Calculated properties

Crystal; Space group; Case; Functional; Remark; Result
amorphous Ga-Zn oxide (Ga:Zn = 5:1); -; O atom (neighbours Ga at 1.83 Å (which has 5 O), Ga at 1.84 Å (4 O), Zn at 2.01 Å (5 O)), defect-free, quenched sample 8, 1 eV broadening, energy scale calibrated to ZnO's measured peak; r2SCAN with half a core hole; "not checked against measurements; a learned potential made the glass"; "O K-edge absorption cross section at the 1st of 3 peaks 0.89 Mb; absolute height of the 2nd of 3 peaks in the oxygen K-edge absorption spectrum 1.17 Mb; O K-edge NEXAFS cross section at the 3rd of 3 maxima 0.41 Mb"
bare WC(0001), ending in W; -; ordered monolayer of the carboxylic acid C5H10O2 (R-COOH → RCOO* + ½ H2, R = butyl), 4.55 molecules/nm², 1 per cell; rev-vdW-DF2; not checked against measurements; Φ_bare 5.12 eV
β-Si3N4(0001) with 6.0 NH2 and 6.0 NH per nm²; -; band of the Si-N stretch of NH bonded to Hf and Si (one mode per cell) at the reacting site before the step N-Hf(NH2)(NEtMe)2* + NH3 → N-Hf(NH2)2(NEtMe)* + HNEtMe (earlier: Hf(NEtMe)4 binds at N-H and loses NEtMe as HNEtMe, then NH3 replaces the grafted group's NEtMe with NH2, releasing HNEtMe), 1.5 nm² cell; PBEsol; -; bond length averaged over the stretching bonds 1.713 Å
HCl-mediated Ga–As bond scission in the GaAs model cluster Ga(OH)2(H2O)-AsH2 in water; -; extra explicit H2O: 3, etchant: 1 mol/L, preassociated, pathway: metal binds incoming ligand first; LC-ωPBE-D3(BJ)/SMD//B3LYP-D4; "this method missed its lab check; includes the metal's uptake of water; the metal may hold too few waters"; "reactant-complex free energy at 25 °C, referenced to the free reactants -24.6 kJ mol⁻¹; Gibbs energy of activation Δ‡G for TS1 measured from the isolated reactants (formation of the Ga-Cl bond, 25 °C) -6.0 kJ mol⁻¹; ΔG(INT1) at 25 °C relative to separated reactants (scissile bond intact, incoming non-water ligand coordinated to the metal) -55.8 kJ mol⁻¹; Gibbs free energy change from the isolated reactants to the second transition state (hydrogen transfer) at 25 °C 12.2 kJ mol⁻¹; free energy of intermediate 2, with the bond unbroken and a new non-aqua ligand on the metal centre, relative to the isolated reactants at 25 °C -25.0 kJ mol⁻¹; ΔGPC relative to isolated reactants (T = 25 °C) -42.5 kJ mol⁻¹"
BN; F-43m; Fe on B's site, charge 0, spin 5/2, about Td symmetry, nucleus: N with 3 B at 1.53 Å and 1 Fe at 1.81 Å, 1.81 Å from the atom with the most spin, mean of 4 alike; HSE06; -; "smallest-magnitude principal value of the ¹⁴N hyperfine tensor 0.37 MHz; ¹⁴N principal hyperfine coupling constant (middle by magnitude) 0.37 MHz; largest-magnitude principal value of the ¹⁴N hyperfine tensor 5.62 MHz; part of the ¹⁴N hyperfine constant a_iso due to core-electron spin polarization -1.92 MHz"
clean RuAl(110) surface; -; ordered monolayer of the thiol C11H22S (R-SH → RS* + ½ H2, R = undec-10-enyl); rev-vdW-DF2; "not checked against measurements; r2SCAN+rVV10's magnetism here may be an artefact; a small difference, which magnifies errors"; "differential reaction energy per molecule from 3.19 to 3.99 molecules/nm² (negative = favorable) -3.5 eV; differential reaction energy per molecule from 3.99 to 5.32 molecules/nm² (negative = favorable) -2.2 eV"
breaking of the Si–N bond by two molecules of aqueous HF in a Si(NH2)(OH)2-NH2 cluster representing silicon nitride; -; extra explicit H2O: 3, etchant: 1 mol/L, preassociated, mechanism: associative; PBE0-D3(BJ)/SMD//B3LYP-D4; this method missed its lab check; "reactant-complex free energy at 25 °C, referenced to the free reactants -16.5 kJ mol⁻¹; Gibbs energy of activation Δ‡G for TS1 measured from the isolated reactants (formation of the Si-F bond, 25 °C) 3.4 kJ mol⁻¹; Gibbs free energy of the first intermediate (adduct) relative to the separated reactants at 25 °C -47.4 kJ mol⁻¹; relative Gibbs energy of TS2 (2 H transfers, 25 °C, separated reactants = 0) -43.8 kJ mol⁻¹; second-intermediate free energy referenced to the free reactants (adduct, 25 °C) -81.2 kJ mol⁻¹; Gibbs free energy of TS3 (Si-F bond formation) relative to the separated reactants at 25 °C -38.5 kJ mol⁻¹"
c-In2O3; -; Zn-F pair (Zn_In–F_i), ground-state structure at each charge state q; HSE06; "the pair may not be bound; not checked against measurements"; "relaxation volume in charge state -2 with the Fermi level at the valence band maximum 4.5 Å^3; relaxation volume ΔV_rel of the -2 charge state, Fermi energy at the conduction band edge -7.3 Å^3; lower bound over defect orientations of the formation energy change per unit tensile biaxial strain in the (001) plane, charge -2, Fermi level at VBM -55 meV/%; max. slope of formation energy vs. (001) biaxial tensile strain across orientational variants of the defect, q = -2, EF = VBM -43 meV/%; minimum ∂E_form/∂ε over orientations, uniaxial tension along [110] with lateral relaxation, charge state -2, Fermi level at Ev -40 meV/%; max. dE_f/dε over orientations (uniaxial stress ∥ [110], tensile ε > 0, q = -2, EF = E_VBM) 11 meV/%"
Ga-Zn-O in the amorphous phase (Ga:Zn at. ratio 1:5); -; "O atom (bonded to 1 Ga and 2 Zn; to 1 Ga and 3 Zn without the defect; 2.71 Å from the defect) at an O vacancy (charge +2; the missing O was bonded to 1 Ga and 2 Zn; nearest metals Zn at 2.2 Å, Zn at 2.3 Å, Ga at 2.7 Å, Ga at 3.1 Å and Zn at 3.3 Å)"; r2SCAN; "not checked against measurements; a learned potential made the glass; includes a lasting rearrangement of the glass; without the cell's charged background, about 0.2 eV higher per unit of positive charge; with the core hole its sign may differ"; "initial-state chemical shift of the O 1s binding energy from its mean in the defect-free film -0.07 eV; initial-state contribution to the O 1s binding energy shift, referenced to the same atom with no defect present -0.41 eV"
gas-phase dissociative electron attachment e⁻ + BCl2(iPr-amd) → BCl2 + iPr-amd⁻; -; iPr-amd: N,N'-diisopropylacetamidinato; PBE0-D3(BJ)//ωB97X-D3(BJ); not checked against measurements; Eth (thermochemical, 0 K) 3.54 eV
Cu(100) (clean surface); -; ordered monolayer of the thiol C7H8S (R-SH → RS* + ½ H2, R = benzyl), 3.94 molecules/nm², 2 per cell; optB88-vdW on rev-vdW-DF2 geometries; "not checked against measurements; noisy by about 0.05 eV"; Φ_bare 4.83 eV
interstitial O near the SiO2/(001) Si interface stretched biaxially by 1.5%; -; interface 2, 5.1 Å into a-SiO2, charge 0: bonded to 1 O + 1 Si, charge -2: bonded to 2 Si; HSE06; "one site in one model; its depth differs with its charge"; "total spin magnetic moment (q = -2) 0.00 μ_B; nearest-neighbour distance of the O atom (O–Si), q = -2 1.613 Å; partial charge of the oxygen atom from intrinsic atomic orbitals, charge state -2 -0.93 e"
hydroxylated m-ZrO2(-111) at a bridging OH coverage of 4.5 nm⁻²; -; "Si atom (in ClH2Si; bonded to 2 H and Cl, and to 2 O of the surface) of the adsorbed product of the step O-H* + SiH2Cl2 → O-SiH2Cl* + HCl, at a coverage of 0.75/nm²"; r2SCAN on r2SCAN+rVV10 geometries; the product may have lower forms; "ground-state q_Bader(Si) 2.93 e; atoms-in-molecules (AIM) charge on Si with the core vacancy present and its charge counted 2.48 e; adsorbate Bader electron gain in the core-hole state (overstates charge transfer) 0.52"
hydroxyl-covered anatase TiO2(001) with a terminal OH density of 4.7 × 10¹⁴ cm⁻²; -; "O atom (in C2H3O2; bonded to C; accepting 2 H bonds from O) of the adsorbed product of the step OH* + AcOH → OAc* + H2O, at a coverage of 0.78/nm²"; r2SCAN+rVV10; "the real surface's full reconstruction is left out; the product may have lower forms"; "oxygen–carbon bond length 1.23 Å; shortest H···acceptor distance among hydrogen bonds accepted from O 1.58 Å; Δz above the uppermost heavy atom of the adsorbate-free surface 1.3 Å"
Ta2N; P-3m1; freestanding [2-1-10]-oriented nanowire, 0.81 nm in diameter,, modeled as a periodic Ta8N4 cell of 12 atoms; r2SCAN; "this method missed its lab check on elements' work functions; magnetic here, unlike the bulk, perhaps spuriously"; work function Φ 4.23 eV
gaseous (SiH3)2O; -; name: disiloxane; G0W0@ωB97X-D3(BJ)//ωB97X-D3(BJ); -; "ionisation energy of occupied level 1, counted from the highest, degenerate levels grouped 11.7 eV; ionisation energy of occupied level 2, counted from the highest, degenerate levels grouped 12.9 eV; ionisation energy of occupied level 3, counted from the highest, degenerate levels grouped 14.7 eV; ionisation energy of occupied level 4, counted from the highest, degenerate levels grouped 15.2 eV; ionisation energy of occupied level 5, counted from the highest, degenerate levels grouped 17.6 eV; ionisation energy of occupied level 6, counted from the highest, degenerate levels grouped 19.8 eV"
(101)-oriented alpha-cristobalite SiO2 with 4.9 Q3 Si-OH surface sites per nm²; -; "band of the O-H stretch of hydrogen-bonded OH bonded to Si (mixed with the O-H stretch of hydrogen-bonded OH bonded to Hf and Si; one mode per cell) at the reacting site after the step O-HfI3* + H2O → O-HfI2(OH)* + HI (earlier: HfI4 binds at O-H and loses I as HI), slab model with a cell area of 1.6 nm²"; r2SCAN+rVV10; "such values missed their lab check in r2SCAN+rVV10; the product may have lower forms; rough for a hydrogen-bonded group"; anharmonic frequency (Morse estimate) 3247 cm⁻¹
ZB GaAs; -; As-Ga pair (As_Ga–Ga_As), charge -1, spin 1/2, about C3v symmetry, nucleus: As with 1 Ga at 2.49 Å and 3 As at 2.52 to 2.53 Å, part of the defect, 2.52 Å from the atom with the most spin; HSE06; "this charge is never the stable one; the isotropic part lacks core polarization; in a test radical the isotropic part was over 25% off the all-electron value"; "⁷⁵As isotropic hyperfine coupling constant a_iso 2060 MHz; axial component T of the As-75 hyperfine tensor (A∥ = a_iso + 2T) 51.0 MHz"
Mn(C11H12N)(CO)3 (solid); -; P-1 molecular crystal with 2 formula units in the primitive unit cell; rev-vdW-DF2; "this method missed its lab check on differences between like compounds; probably too high, as the crystal has no thermal expansion or disorder"; sublimation entropy ΔS_sub at 298 K and 1 bar 224 J/(mol K)
monoclinic HfO2; -; Nb-Sn pair (Nb_Hf–Sn_Hf), ground-state structure at each charge state q; HSE06; "its two charges lie on unlike sites or axes; not checked against measurements"; "trap level Et − Ev (+/0) 3.78 eV; pressure dependence of the (+1/0) level above EV, d(ET − EV)/dP 10 meV/GPa; linear pressure coefficient of E_CBM − ε(+1/0) -9 meV/GPa"
reduced-density amorphous InGaZnO4 (ρ = 4.75 g cm⁻³); -; "metal with a share of the trapped electrons at an O vacancy holding one H (charge -1; with two electrons trapped on metals)"; r2SCAN ΔSCF; "not checked against measurements; a learned potential made the glass; without the cell's charged background, about 0.2 eV higher per unit of positive charge; most sites may ionize in a larger cell; some sites aren't minima in HSE06; some sites include a lasting rearrangement of the glass; most sites are probably less stable than at charge +1"; "mean shift in In 3d core-electron binding energy (ΔCEBE) across 30 sites where the atom is indium, measured from that element's average in the defect-free film -0.59 eV; In 3d CLS (min. of 30 In sites, site BE minus average In BE in the defect-free film) -1.32 eV; In 3d chemical shift with respect to the average In 3d binding energy in the defect-free film, highest of 30 sites where that atom is indium 0.12 eV; avg. ΔBE(In 3d) (10 sites bonded to 3 O, vs. mean In BE of the defect-free film) -0.63 eV"
near-interface N_O in an a-Al2O3/a-InGaZnO4 stack; -; a-InGaZnO4 side, 2.7 Å from interface 2, local coordination 1 Ga + 2 In + 1 Zn; HSE06; "one site in one model; this method missed its lab check"; one third of the trace of the 14N hyperfine tensor A, atom with the most spin, charge state 0 28.5 MHz
tetragonal SrTiO3; I4/mcm; substitutional Ni on the Ti site (Ni_Ti), spin state with total moment 0 μB for defect charge 0 and 1 μB for defect charge -1; r2SCAN; "one charge is never the lowest (negative U); depends on the cell's size; may include a distortion of the host itself; such energies were too low in their lab check"; "vertical photoluminescence energy for electron capture at charge 0 0.45 eV; vertical hole photoionization energy of the defect in charge state 0 1.85 eV"
Ga-Zn-O in the amorphous phase (Ga:Zn at. ratio 1:2); -; "Zn atom (bonded to 4 O; 3.65 Å from the defect) at an O vacancy with one H 4.0 Å away (charge -1; as H on metal; the missing O was bonded to 1 Ga and 2 Zn; the metals nearest to the vacant site are Zn at 1.4 Å, Zn at 1.7 Å, Ga at 2.1 Å, Ga at 3.1 Å and Zn at 3.2 Å)"; HSE06 on r2SCAN geometries; "such values missed their lab check; a learned potential made the glass; metals trap two of the electrons, and in HSE06 such forms are almost never as stable as charge +1"; nuclear quadrupole coupling constant C_Q of ⁶⁷Zn 19.8 MHz
alpha-Al2O3; R-3c; Y on Al's site next to a vacancy of O, charge +1, spin 1/2, about C1 symmetry, nucleus: O with 4 Al at 1.87 to 1.96 Å, 3.29 Å from the atom with the most spin; r2SCAN on HSE06 geometries; -; "electric quadrupole interaction constant eQV_zz/h of O-17 2.14 MHz; atomic spin population (Voronoi partitioning) 0.052 electrons"
Si0.5Ge0.5(100)-(2×1) with the dangling bond of every dimer atom saturated by one H; -; "surface Si atom (bonded to Si and 2 Ge, and to Ga of the adsorbate; level with the adsorbate-free surface's top heavy atom) beside the adsorbed product of the step Si-H* + GaMe3 → Si-GaMe2* + CH4, at a coverage of 0.82/nm²"; r2SCAN ΔSCF on r2SCAN+rVV10 geometries; "its lab check passed, but had no case like this; one random arrangement of the alloy; the product may have lower forms"; "Si 2p3/2 binding energy (referenced to the vacuum level of the adsorbate-free surface, calibrated to one measured line) 103.76 eV; Si 2p3/2 CLS relative to the substrate component -0.19 eV; initial-state component of the Si 2p3/2 binding energy shift with respect to the substrate line -0.25 eV; relaxation contribution to the Si 2p3/2 chemical shift with respect to the substrate peak 0.06 eV"
aqueous cleavage of the Si-O bond of Si(OH)3-OAs(OH)2 (a cluster model of arsenic-doped oxide) by H3PO4 with H3O⁺; -; extra explicit H2O: 3, etchant: 1 mol/L, preassociated, mechanism: associative; PBE0-D3(BJ)/SMD//B3LYP-D4; this method missed its lab check; "Gibbs free energy barrier at 25 °C (largest rise from the reactants or any preceding minimum) 52.3 kJ mol⁻¹; log10 of the Eyring rate constant per bond (s⁻¹) at 25 °C and 1 M preassociated etchant 3.6"
Ge(100)-(2×1), with one H on each dimer atom; -; etch step (*Ge)2(*GeH)Ge(NH2) + HCl(g) → (*Ge)2GeCl(NH2) + *GeH2 (HCl breaking the Ge-Ge dimer bond), 1.28 nm² cell; rev-vdW-DF2//r2SCAN+rVV10; "r2SCAN+rVV10 missed its lab check on barriers; a higher saddle may lie on the way"; "E(TS) − E(separated reactants) 0.70 eV; energy barrier for the reverse reaction 1.33 eV"
ScAl; Pm-3m; solute Sb atoms, chemical potentials bounded by the elemental phases or spontaneous vacancy formation, competing compounds not considered; optB86b-vdW on r2SCAN geometries; "the same calculation in r2SCAN missed its lab check; this route is in doubt"; "equilibrium activation energy for diffusion by the Al vacancy mechanism, relative to its most stable site (Sc-rich limit) 2.59 eV; equilibrium Ea for Al-vacancy-assisted diffusion from the ground-state site, Al-rich 3.54 eV"
gaseous W(N(CH3)2)Br4; -; -; ωB97M-V//ωB97X-D3(BJ); -; 2S+1 (ground state) 2
cubic Y2O3; Ia-3; Al on Y's site next to interstitial O, charge +2, C1 symmetry; r2SCAN; -; "average distance between the defect O atom and 2 neighboring O atoms 1.457 Å; average distance between the defect Al atom and 3 neighboring O atoms 1.860 Å; total spin magnetic moment 0 μ_B"
the gas-phase dissociative ionization e⁻ + nacnac → CH3NC(CH3)CHC(CH3)N + CH3⁺ + 2 e⁻; -; parent molecule: the neutral radical of the N,N'-dimethyl-2,4-pentanediiminato ligand; CCSD(T)//ωB97X-D3(BJ); not checked against measurements; Eth (thermochemical, 0 K) 12.81 eV